DFT (r2SCAN) run on Pt0.508Ag0.492 (space group Fm-3m, #225), random mixed crystal finished: mean nearest neighbour distances (Ag–Ag) = 2.84 Å, mean nearest neighbour distances (Ag–Pt) = 2.85 Å, mean nearest neighbour distances (Pt–Pt) = 2.81 Å
DFT (r2SCAN) run on Gd0.875Bi0.125VO4 (space group I41/amd), random alloy finished: mean nearest neighbour distances (Gd–O) = 2.41 Å, mean nearest neighbour distances (Bi–O) = 2.44 Å
DFT (r2SCAN) run on Cu2Zn0.75Mn0.25SiSe4 (space group Pmn2_1, #31), random mixed crystal finished: mean nearest neighbour distances (Zn–Se) = 2.48 Å, mean nearest neighbour distances (Mn–Se) = 2.54 Å
r2SCAN+rVV10 run on MoO0.256S1.744 (space group R3m, #160), random mixed crystal finished: mean nearest neighbour distances (Mo–S) = 2.40 Å, mean nearest neighbour distances (Mo–O) = 2.06 Å
DFT (r2SCAN) run on Ir0.5Co1.5Al9 (space group P2_1/c, #14), random mixed crystal finished: mean nearest neighbour distances (Co–Al) = 2.45 Å, mean nearest neighbour distances (Ir–Al) = 2.53 Å
DFT (r2SCAN) run on Sc0.5Mg0.5Pd3 (space group Pm-3m), random alloy finished: mean nearest neighbour distances (Sc–Pd) = 2.80 Å, mean nearest neighbour distances (Mg–Pd) = 2.79 Å
DFT (r2SCAN) run on BaTi0.238Zr0.762O3 (space group Pm-3m, #221), random mixed crystal finished: mean nearest neighbour distances (Zr–O) = 2.10 Å, mean nearest neighbour distances (Ti–O) = 2.02 Å
r2SCAN+rVV10 run on Hf0.9Ti0.1S3 (space group P21/m), random alloy finished: mean nearest neighbour distances (Hf–S) = 2.62 Å, mean nearest neighbour distances (Ti–S) = 2.54 Å
r2SCAN+rVV10 run on Zn0.5Cd0.5SnAs2 (space group I-42d, #122), random mixed crystal finished: mean nearest neighbour distances (Cd–As) = 2.63 Å, mean nearest neighbour distances (Zn–As) = 2.47 Å
DFT (r2SCAN) run on NiZn0.267Al0.733 (space group Pm-3m, #221), random mixed crystal finished: mean nearest neighbour distances (Ni–Al) = 2.47 Å, mean nearest neighbour distances (Ni–Zn) = 2.49 Å
r2SCAN+rVV10 run on Sn0.636Si0.364Se2 (space group P-3m1), random alloy finished: mean nearest neighbour distances (Sn–Se) = 2.69 Å, mean nearest neighbour distances (Si–Se) = 2.51 Å
r2SCAN+U run on YAl0.25V0.75O3 (space group Pnma, #62), random mixed crystal finished: mean nearest neighbour distances (V–O) = 2.01 Å, mean nearest neighbour distances (Al–O) = 1.93 Å